DFT results

- Cl diffusion along the Σ5(210)[001] STGB in fcc Rh: r²SCAN (remark: this method missed its lab check) ΔE for moving the solute from its most stable bulk Rh site to the segregation site (negative = downhill) -1.55 eV
- diffusion of Si along the Rh(111)–α-quartz SiO2(0001) coincidence boundary, SiO2 being O-terminated, periodic interface cell with 13:4 surface cells, 13.9° between the lattices, SiO2 strain -1.5% × -1.5%: PBEsol (remark: the same calculation in r2SCAN missed its lab check; an idealized interface; metastable, as the host can rebuild around the defect) ΔE for moving the solute from its most stable bulk Rh site to the segregation site (negative = downhill) -2.79 eV